compound, symmetry, method, bulk modulus B0 [GPa]
PtMgCa4Si2, I4/mcm, r2SCAN, 55